Calculated properties

ordered LiCdP₀.₅As₀.₅ in R3m
functional: SevenNet-l3i5 (machine-learned potential)
formation energy from the elements: -0.48 eV per atom

CaHfN2 in P4/nmm
functional: mBEEF
formation energy from the elements: -1.60 eV per atom

BaAu2As2 in P21/m
functional: optB86b-vdW
remark: doubtful: it includes the strain energy of another functional's geometry
formation energy from the elements: -0.58 eV per atom

intermetallic MgScPtRh in F4̄3m
functional: HSE06
formation energy from the elements: -1.13 eV per atom

Hf₃VN (hafnium vanadium nitride) in Pm3̄m
functional: HSE06
remark: doubtful: it includes the strain energy of another functional's geometry
formation energy from the elements: -0.64 eV per atom

Ba₂TaO₄ (barium tantalum oxide) in I4/mmm
functional: r2SCAN
formation energy from the elements: -3.05 eV per atom

Ag₂CuSiTe₄ in I4̄2m
functional: HSE06
formation energy from the elements: -0.14 eV per atom

BaPbCdO₂Br₂ in Cm
functional: r2SCAN+rVV10
formation energy from the elements: -1.90 eV per atom